| Crystal | Space group | System | Method | Result |
|---|---|---|---|---|
| CdZn3S4 | P-43m, cubic | S_Zn defect | r2SCAN with HSE06 band edges | ZPL energy for hole capture by the -1 charge state 2.07 eV; Franck–Condon shift for hole capture at charge -1 1.17 eV; mean energy of the phonons coupled to hole capture by a centre of charge -1 13 meV; lower bound on the electron–phonon coupling strength (Huang–Rhys S) for hole capture at defect charge -1 92.0; crossing-point barrier for nonradiative multiphonon hole capture by the center in charge state -1 0.17 eV; PL band maximum ħω_max for radiative capture of a VBM hole in charge state -1 0.89 eV |
| Sr4Bi2O(001) surface | I4/mmm, tetragonal | Sr termination above Bi, from the bulk band edges | HSE06 | electron affinity 2.46 eV |